Computed values

With DFT (PBEsol), we obtain for IrSr2SiC6 (P-6m2) a total magnetic moment per atom of 0.00 μ_B/atom.
With DFT (r2SCAN), we obtain for ScBC (P-6m2) a total magnetic moment per atom of 0.00 μ_B/atom.
Calculations on Ga2NiSe4 (I4/m) with r2SCAN+rVV10 yield a total magnetic moment per atom of 0.00 μ_B/atom.
With r2SCAN+rVV10, we obtain for Li2ZrF6 (P-31m) a total magnetic moment per atom of 0.00 μ_B/atom.
With DFT (r2SCAN), we obtain for BaPb(BO3)2 (R-3) a total magnetic moment per atom of 0.00 μ_B/atom.
With DFT (PBEsol), we obtain for GaZnMg (Imm2) a total magnetic moment per atom of 0.00 μ_B/atom.
With DFT (r2SCAN), we obtain for SnPtMg (R-3m) a total magnetic moment per atom of 0.00 μ_B/atom.
Calculations on SnAuSb7 (P3m1) with DFT (r2SCAN) yield a total magnetic moment per atom of 0.00 μ_B/atom.